Computed values

Q: What does r2SCAN give for La7In (Fm-3m) (remark: metallic, and in good metals electrons carry most of the heat)?
A: The Pugh's ratio B/G is 1.99, the vl is 2.70 km/s, the sound velocity vT (shear mode) is 1.48 km/s, the mean sound speed is 1.65 km/s, the Debye temperature (ΘD) is 152 K and the minimum lattice thermal conductivity κ_min is 0.30 W/(m K).

Task: estimate the r2SCAN result for SrMg4Pt2 (P42/mnm).
Answer: Pt 5d electron count per atom (filled states) 9.5 and occupied Pt 5d band center relative to the Fermi level -3.09 eV

Task: estimate the r2SCAN+rVV10 result for CsLiAc2S4 (Cmcm).
Answer: absolute value of eQV_zz/h at the lithium nucleus 0.053 MHz, highest-frequency Li NQR line 0.028 MHz, Vzz at the Ac nucleus 7.20 ×10²¹ V/m² and quadrupole asymmetry parameter for actinium 0.30

Q: What does r2SCAN give for MgGeSe2 (P-3m1)?
A: The Vzz at the Mg nucleus is 0.00 ×10²¹ V/m², the Vzz at the Ge nucleus is 0.044 ×10²¹ V/m², the quadrupole asymmetry parameter for germanium is 0.00, the absolute value of eQV_zz/h at the germanium nucleus is 0.210 MHz, the highest-frequency Ge NQR line is 0.035 MHz and the Vzz at the Se nucleus is 1.86 ×10²¹ V/m².

Task: estimate the r2SCAN+U result for Mn2SiF8 (C2/m).
Answer: NN Si–F separation 1.66 angstrom and NN Mn–F separation 2.08 angstrom

Q: What does r2SCAN give for NbCo5Al4 (P4/mmm)?
A: The largest on-site spin moment (sphere-integrated) is 1.20 μ_B.

Task: estimate the r2SCAN result for GdY3O6 (C2).
Answer: incompressibility 147 GPa

Task: estimate the r2SCAN result for Ba3Cu2Fe2O5Se2 (I4/mmm).
Answer: mean local plus induced spin moment per Fe atom 4.8 μ_B

Q: What does r2SCAN give for Mn3Ni (P4/mmm)?
A: The unscreened intraband plasma energy is 5.14 eV, the lowest unscreened intraband plasma energy over electric-field directions is 4.77 eV, the lowest plasmon excitation energy is 14.43 eV, the percentage of solar radiation absorbed by an opaque slab is 45 %, the daylight transmittance of a 10 nm film is 32 % and the bandwidth of hyperbolic dispersion is 0.00 eV.

Task: estimate the r2SCAN+rVV10 shifted to the HSE06 gap result for NaInSnS4 (I-4).
Answer: zero-frequency electronic refractive index 2.23, ion-clamped dielectric constant 4.96, index of refraction at 589 nm 2.34, birefringence in the long-wavelength limit 0.120, birefringence at a wavelength of 589 nm 0.127 and Abbe's number 14

Task: estimate the r2SCAN result for HfNbFeSi2 (C2/m).
Answer: largest on-site spin moment (sphere-integrated) 1.23 μ_B

Task: estimate the GW (G0W0 from r2SCAN) result for BaYF5 (C2/c).
Answer: calculated electronic band gap 11.58 eV

Task: estimate the r2SCAN result for CdMnPoO6 (P-31c).
Answer: conduction-band density-of-states effective mass 0.56 m0, effective density of states in the conduction band at 300 K 1e+19 cm⁻³, separation between the lowest conduction band and the next one of the same spin 0.28 eV, hole effective mass 3.9 m0, m*_DOS,h 4.6 m0 and Nv at 300 K 2.4e+20 cm⁻³

Q: What does r2SCAN+rVV10 give for C12H11Fe2NO8S2 (P-1)?
A: The enthalpy of formation is -0.46 eV per atom.

Q: What does r2SCAN give for Y2CuIn (P4/mmm)?
A: The In 5p electron count per atom (filled states) is 2.4 and the occupied In 5p band center relative to the Fermi level is -2.08 eV.

Q: What does r2SCAN give for Y5Sn3Ge (P63/mcm)?
A: The Vzz at the Sn nucleus is 8.47 ×10²¹ V/m², the quadrupole asymmetry parameter for tin is 0.43, the Vzz at the Ge nucleus is 13.8 ×10²¹ V/m², the quadrupole asymmetry parameter for germanium is 0.00, the absolute value of eQV_zz/h at the germanium nucleus is 65.4 MHz and the highest-frequency Ge NQR line is 10.9 MHz.

Q: What does r2SCAN give for Sc2ZnIn (P4/mmm)?
A: The real part ε1 of the complex permittivity for 633 nm light is -0.72 and the ε″(633 nm) is 23.

Q: What does GW (G0W0 from r2SCAN) give for r-BS (R-3m)?
A: The calculated minimum vertical gap between the valence and conduction bands is 4.79 eV, the quasi-particle pole strength at the valence band top is 0.80 and the renormalisation factor Z at the conduction-band minimum is 0.81.

Q: What does HSE06 give for Ga2ZrF6 (C2/m)?
A: The calculated minimum vertical gap between the valence and conduction bands is 3.09 eV and the calculated Eg^SOC is 2.72 eV.

Q: What does r2SCAN+U give for KFe(HSO4)(SO4)·2H2O (P1)?
A: The energy above the convex hull is 2 meV per atom and the D_calc is 2.57 g/cm³.

Q: What does r2SCAN give for CaCu6Ga6 (Immm)?
A: The incompressibility is 110 GPa.

Q: What does r2SCAN+U give for Cu2FeF9 (P-3m1)?
A: The elastic stiffness constant C11 is 188 GPa, the elastic stiffness constant C12 is 64.3 GPa, the elastic stiffness constant C13 is 95.1 GPa, the elastic stiffness constant C33 is 157 GPa, the elastic stiffness constant C44 is 92.5 GPa and the elastic stiffness constant C14 is -43.5 GPa.

Task: estimate the r2SCAN+rVV10 result for CuC10N2H6I4Br2 (P-1).
Answer: NN C–H separation 1.08 angstrom, NN C–N separation 1.33 angstrom, distance between nearest carbon atoms 1.38 angstrom, NN Cu–N separation 1.95 angstrom, NN C–I separation 2.09 angstrom and NN Cu–Br separation 2.48 angstrom

Q: What does r2SCAN+U+rVV10 give for Cu2CoBr5 (Cm)?
A: The volume per atom is 28.8 Å3/atom.

Q: What does r2SCAN give for Mg6PdZn (I4/mmm) (remark: metallic, and in good metals electrons carry most of the heat)?
A: The Pugh's ratio B/G is 1.94, the vl is 5.02 km/s, the sound velocity vT (shear mode) is 2.78 km/s, the mean sound speed is 3.09 km/s, the Debye temperature (ΘD) is 343 K and the minimum lattice thermal conductivity κ_min is 0.82 W/(m K).

Task: estimate the r2SCAN result for TiRhSi2 (Pnma).
Answer: plasma frequency 2.58 eV, √⟨v_F²⟩ 2.77 ×10⁵ m/s, electrical resistivity times electron MFP 21.8 ×10⁻¹⁶ Ω m², min. plasma freq. 1.57 eV, largest intraband plasma frequency 3.68 eV and best-axis ρλ 11.2 ×10⁻¹⁶ Ω m²

Q: What does r2SCAN+rVV10 give for Rb2PbPuTe4 (P2/m)?
A: The average Bader charge of Rb is 0.78 e, the average Bader charge of Pb is 0.79 e, the average Bader charge of Pu is 1.65 e and the average Bader charge of Te is -1.00 e.

Task: estimate the r2SCAN result for ScFe2RuC (P4/mmm).
Answer: NN Fe–C separation 1.96 angstrom, NN Ru–C separation 2.03 angstrom and NN Sc–Ru separation 2.77 angstrom

Task: estimate the r2SCAN result for Y2Ni3Cu (P63/mmc).
Answer: bandwidth of hyperbolic dispersion 0.00 eV and mean interband ε″ (800–2500 nm) 49

Q: What does r2SCAN give for NaAmTiO4 (P21/m)?
A: The enthalpy of formation is -3.02 eV per atom.

Q: What does r2SCAN give for palladium(II) disulfate (PdS2O7) (P21/c)?
A: The D_calc is 3.53 g/cm³.

Task: estimate the r2SCAN result for ScCo4B (P6/mmm).
Answer: Sc 3d electron count per atom (filled states) 1.9, occupied Sc 3d band center relative to the Fermi level -2.43 eV, Co 3d electron count per atom (filled states) 7.8, occupied Co 3d band center relative to the Fermi level -2.70 eV, B 2p electron count per atom (filled states) 2.8 and occupied B 2p band center relative to the Fermi level -4.41 eV